DFT results

* Y10Ge3Bi3 (P-62m): r²SCAN reflectance (450 nm) 44 %, reflectance (550 nm) 40 %, reflectance (633 nm) 46 %, reflectance (650 nm) 46 %
* Hf10Ge7 (P-31m): r²SCAN reflectance (450 nm) 46 %, reflectance (550 nm) 46 %, reflectance (633 nm) 47 %, reflectance (650 nm) 47 %
* Y5Au4In (P4/mmm): r²SCAN reflectance (450 nm) 41 %, reflectance (550 nm) 45 %, reflectance (633 nm) 50 %, reflectance (650 nm) 51 %
* Sr2Zn3AlSi4 (P-4m2): r²SCAN reflectance (450 nm) 53 %, reflectance (550 nm) 48 %, reflectance (633 nm) 46 %, reflectance (650 nm) 46 %